Computed values

GGA-PBEsol gives ErCd2Ga2 [I4/mmm] a direction-averaged CLTE (PBEsol, full QHA, T = 300 K) of 19.4 10⁻⁶/K, a PBEsol thermal expansion mode cancellation ratio −α_neg/α_pos at 300 K of 0.0 % and a mismatch between the PBEsol mean linear thermal expansion coefficient at 300 K and 21 × 10⁻⁶ K⁻¹ of 3.7 10⁻⁶/K.